Na4H3F (Pm-3m), +1% uniaxial strain along [110], other dimensions held
functional: HSE06@PBE
calculated bandgap energy: 4.92 eV

WZ InP, -1% uniaxial strain along [0001]
functional: DFT (r2SCAN)
remark: doubtful
static k value: 12.1
measured: unstrained InP (zincblende, F-43m): static permittivity 12.4 (298 K)

Sn4S2SeTe (C2/m)
functional: DFT (r2SCAN)
volumetric mass density: 5.725 g/cm³
mean nearest-neighbor separation: 2.919 Å
cell length a: 14.09 Å
lattice parameter b: 4.250 Å
c-axis lattice parameter: 7.322 Å
β angle of the conventional unit cell: 99.52 deg

Cu₆Ir₃Pt (P6̄m2, No. 187), at 8 GPa
functional: SevenNet-0 (machine-learned potential)
cell volume per atom: 13.0 Å^3/atom